Simulation summary

According to r²SCAN, harmonic, ordered Cu2Te2.5S0.5 (space group Pmmn, #59) (element: Cu) has a one-dimensional root-mean-square displacement of copper at 298 K from r2SCAN of 0.145 Å.